Computed values

P21/c ZrO₂ with 6.25% of the cations replaced by Yb, charge-balanced by O vacancies at 1.56% site concentration, relaxed lattice parameters and positions (zero stress), one Zr₃₀Yb₂O₆₃ SQS, no configurational averaging
functional: r²SCAN+rVV10
average effective coordination number of Yb: 6.3
average bond length l_av of Yb: 2.216 Å
average effective coordination number of Zr: 6.6
average bond length l_av of Zr: 2.140 Å
average effective coordination number of O: 3.4
average bond length l_av of O: 2.145 Å

antipolar orthorhombic (Pbca) HfO₂ doped with 6.25 cat.% Yb, charge-compensated by oxygen vacancies on 1.56% of the O sites, relaxed lattice parameters and positions (zero stress), one Hf₃₀Yb₂O₆₃ SQS, no configurational averaging
functional: r²SCAN+rVV10
average effective coordination number of Yb: 6.4
average bond length l_av of Yb: 2.225 Å
average effective coordination number of Hf: 6.8
average bond length l_av of Hf: 2.131 Å
average effective coordination number of O: 3.4
average bond length l_av of O: 2.134 Å